First-principles data

a dielectric-dependent hybrid + spin-orbit coupling predicts that Ba0.5Pb0.5TiO3/BaTiO3 on BaTiO3(001) (remark: this method failed a lab check: barrier for electrons) has an E<sub>c</sub>(BaTiO<sub>3</sub>) - E<sub>c</sub>(Ba<sub>0.5</sub>Pb<sub>0.5</sub>TiO<sub>3</sub>) of -0.017 eV. HSE06 + spin-orbit coupling gives CdTe/MgTe (substrate: MgTe(001)) an E<sub>c</sub>(MgTe) - E<sub>c</sub>(CdTe) of 1.014 eV, an E<sub>v</sub>(CdTe) - E<sub>v</sub>(MgTe) of 0.731 eV, a calculated band gap E<sub>g</sub> of CdTe of 1.258 eV and a calculated band gap E<sub>g</sub> of MgTe of 3.003 eV. HSE06 + spin-orbit coupling gives In<sub>x</sub>Ga<sub>1−x</sub>As (x = 0.9375)/AlAs<sub>1−x</sub>Sb<sub>x</sub> (x = 0.8125) (substrate: InAs(001)) an E<sub>c</sub>(AlAs<sub>0.1875</sub>Sb<sub>0.8125</sub>) - E<sub>c</sub>(In<sub>0.9375</sub>Ga<sub>0.0625</sub>As) of 1.295 eV, an E<sub>v</sub>(In<sub>0.9375</sub>Ga<sub>0.0625</sub>As) - E<sub>v</sub>(AlAs<sub>0.1875</sub>Sb<sub>0.8125</sub>) of -0.100 eV, a calculated band gap E<sub>g</sub> of In<sub>0.9375</sub>Ga<sub>0.0625</sub>As of 0.277 eV and a calculated band gap E<sub>g</sub> of AlAs<sub>0.1875</sub>Sb<sub>0.8125</sub> of 1.472 eV. HSE06 + spin-orbit coupling predicts that Al<sub>0.0625</sub>Ga<sub>0.9375</sub>As<sub>0.3125</sub>P<sub>0.6875</sub>/AlP (substrate: GaP(001)) has an E<sub>c</sub>(AlP) - E<sub>c</sub>(Al<sub>0.0625</sub>Ga<sub>0.9375</sub>As<sub>0.3125</sub>P<sub>0.6875</sub>) of -0.570 eV, an E<sub>v</sub>(Al<sub>0.0625</sub>Ga<sub>0.9375</sub>As<sub>0.3125</sub>P<sub>0.6875</sub>) - E<sub>v</sub>(AlP) of 0.830 eV, a calculated band gap E<sub>g</sub> of Al<sub>0.0625</sub>Ga<sub>0.9375</sub>As<sub>0.3125</sub>P<sub>0.6875</sub> of 1.945 eV and a calculated band gap E<sub>g</sub> of AlP of 2.204 eV. a dielectric-dependent hybrid + spin-orbit coupling gives β-(Al<sub>x</sub>Ga<sub>1−x</sub>)<sub>2</sub>O<sub>3</sub> (x = 0.125)/β-AlGaO<sub>3</sub> (substrate: β-Al<sub>0.25</sub>Ga<sub>1.75</sub>O<sub>3</sub>(001)) an E<sub>c</sub>(β-AlGaO<sub>3</sub>) - E<sub>c</sub>(β-Al<sub>0.25</sub>Ga<sub>1.75</sub>O<sub>3</sub>) of 0.732 eV, a calculated band gap E<sub>g</sub> of β-Al<sub>0.25</sub>Ga<sub>1.75</sub>O<sub>3</sub> of 5.297 eV and a calculated band gap E<sub>g</sub> of β-AlGaO<sub>3</sub> of 6.114 eV. HSE06 + spin-orbit coupling gives InAs/Al<sub>x</sub>Ga<sub>1−x</sub>Sb (x = 0.625) (substrate: InAs(110)) an E<sub>c</sub>(Al<sub>0.625</sub>Ga<sub>0.375</sub>Sb) - E<sub>c</sub>(InAs) of 1.334 eV, an E<sub>v</sub>(InAs) - E<sub>v</sub>(Al<sub>0.625</sub>Ga<sub>0.375</sub>Sb) of -0.407 eV, a calculated band gap E<sub>g</sub> of InAs of 0.300 eV and a calculated band gap E<sub>g</sub> of Al<sub>0.625</sub>Ga<sub>0.375</sub>Sb of 1.227 eV. HSE06 + spin-orbit coupling gives InAs0.4375P0.5625/In0.75Ga0.25As0.5P0.5 on InP(001) an E<sub>c</sub>(In<sub>0.75</sub>Ga<sub>0.25</sub>As<sub>0.5</sub>P<sub>0.5</sub>) - E<sub>c</sub>(InAs<sub>0.4375</sub>P<sub>0.5625</sub>) of 0.021 eV, an E<sub>v</sub>(InAs<sub>0.4375</sub>P<sub>0.5625</sub>) - E<sub>v</sub>(In<sub>0.75</sub>Ga<sub>0.25</sub>As<sub>0.5</sub>P<sub>0.5</sub>) of 0.043 eV, a calculated band gap E<sub>g</sub> of InAs<sub>0.4375</sub>P<sub>0.5625</sub> of 0.896 eV and a calculated band gap E<sub>g</sub> of In<sub>0.75</sub>Ga<sub>0.25</sub>As<sub>0.5</sub>P<sub>0.5</sub> of 0.960 eV. HSE06 + spin-orbit coupling gives Zn<sub>0.9375</sub>Cd<sub>0.0625</sub>S<sub>0.375</sub>Se<sub>0.625</sub>/GaAs (substrate: GaAs(110)) (remark: this method failed a lab check: barrier for electrons) an E<sub>c</sub>(GaAs) - E<sub>c</sub>(Zn<sub>0.9375</sub>Cd<sub>0.0625</sub>S<sub>0.375</sub>Se<sub>0.625</sub>) of 0.031 eV. a dielectric-dependent hybrid + spin-orbit coupling predicts that KTa<sub>x</sub>Sb<sub>1−x</sub>O<sub>3</sub> (x = 0.25)/LaAl<sub>x</sub>Sc<sub>1−x</sub>O<sub>3</sub> (x = 0.5) (substrate: KTa<sub>0.25</sub>Sb<sub>0.75</sub>O<sub>3</sub>(001)) (remark: this method failed a lab check: barrier for electrons) has an E<sub>c</sub>(LaAl<sub>0.5</sub>Sc<sub>0.5</sub>O<sub>3</sub>) - E<sub>c</sub>(KTa<sub>0.25</sub>Sb<sub>0.75</sub>O<sub>3</sub>) of 3.759 eV. a dielectric-dependent hybrid + spin-orbit coupling gives β-Ga<sub>2</sub>O<sub>3</sub>/β-AlGaO<sub>3</sub> (substrate: β-Ga<sub>2</sub>O<sub>3</sub>(−201)) an E<sub>c</sub>(β-AlGaO<sub>3</sub>) - E<sub>c</sub>(β-Ga<sub>2</sub>O<sub>3</sub>) of 0.850 eV, a calculated band gap E<sub>g</sub> of β-Ga<sub>2</sub>O<sub>3</sub> of 5.050 eV and a calculated band gap E<sub>g</sub> of β-AlGaO<sub>3</sub> of 6.054 eV. a dielectric-dependent hybrid + spin-orbit coupling predicts that BaSnO3/SrHfO3 on NdScO3(001) (remark: this method failed a lab check: barrier for electrons) has an E<sub>c</sub>(SrHfO<sub>3</sub>) - E<sub>c</sub>(BaSnO<sub>3</sub>) of 2.863 eV. a dielectric-dependent hybrid + spin-orbit coupling predicts that K<sub>0.5</sub>Na<sub>0.5</sub>Ta<sub>0.25</sub>Nb<sub>0.75</sub>O<sub>3</sub>/LaScO<sub>3</sub> (substrate: Ba<sub>0.5</sub>Ca<sub>0.5</sub>SnO<sub>3</sub>(001)) (remark: this method failed a lab check: barrier for electrons) has an E<sub>c</sub>(LaScO<sub>3</sub>) - E<sub>c</sub>(K<sub>0.5</sub>Na<sub>0.5</sub>Ta<sub>0.25</sub>Nb<sub>0.75</sub>O<sub>3</sub>) of 2.977 eV. a dielectric-dependent hybrid + spin-orbit coupling predicts that SrTiO<sub>3</sub>/KTa<sub>x</sub>Nb<sub>1−x</sub>O<sub>3</sub> (x = 0.5) (substrate: SrTiO<sub>3</sub>(001)) (remark: this method failed a lab check: barrier for electrons) has an E<sub>c</sub>(KTa<sub>0.5</sub>Nb<sub>0.5</sub>O<sub>3</sub>) - E<sub>c</sub>(SrTiO<sub>3</sub>) of -0.456 eV. HSE06 + spin-orbit coupling predicts that GaAs<sub>1−x</sub>P<sub>x</sub> (x = 0.6875)/GaAs (substrate: GaAs(001)) has an E<sub>c</sub>(GaAs) - E<sub>c</sub>(GaAs<sub>0.3125</sub>P<sub>0.6875</sub>) of -0.175 eV, an E<sub>v</sub>(GaAs<sub>0.3125</sub>P<sub>0.6875</sub>) - E<sub>v</sub>(GaAs) of -0.178 eV, a calculated band gap E<sub>g</sub> of GaAs<sub>0.3125</sub>P<sub>0.6875</sub> of 1.656 eV and a calculated band gap E<sub>g</sub> of GaAs of 1.304 eV. HSE06 + spin-orbit coupling predicts that Al<sub>0.6875</sub>Ga<sub>0.3125</sub>As<sub>0.5</sub>Sb<sub>0.5</sub>/AlAs<sub>1−x</sub>Sb<sub>x</sub> (x = 0.4375) (substrate: InP(001)) has an E<sub>c</sub>(AlAs<sub>0.5625</sub>Sb<sub>0.4375</sub>) - E<sub>c</sub>(Al<sub>0.6875</sub>Ga<sub>0.3125</sub>As<sub>0.5</sub>Sb<sub>0.5</sub>) of -0.205 eV, an E<sub>v</sub>(Al<sub>0.6875</sub>Ga<sub>0.3125</sub>As<sub>0.5</sub>Sb<sub>0.5</sub>) - E<sub>v</sub>(AlAs<sub>0.5625</sub>Sb<sub>0.4375</sub>) of 0.196 eV, a calculated band gap E<sub>g</sub> of Al<sub>0.6875</sub>Ga<sub>0.3125</sub>As<sub>0.5</sub>Sb<sub>0.5</sub> of 1.562 eV and a calculated band gap E<sub>g</sub> of AlAs<sub>0.5625</sub>Sb<sub>0.4375</sub> of 1.553 eV. HSE06 + spin-orbit coupling gives GaP/Al<sub>x</sub>Ga<sub>1−x</sub>P (x = 0.5) (substrate: GaP(110)) an E<sub>c</sub>(Al<sub>0.5</sub>Ga<sub>0.5</sub>P) - E<sub>c</sub>(GaP) of -0.309 eV, an E<sub>v</sub>(GaP) - E<sub>v</sub>(Al<sub>0.5</sub>Ga<sub>0.5</sub>P) of 0.291 eV, a calculated band gap E<sub>g</sub> of GaP of 2.218 eV and a calculated band gap E<sub>g</sub> of Al<sub>0.5</sub>Ga<sub>0.5</sub>P of 2.200 eV.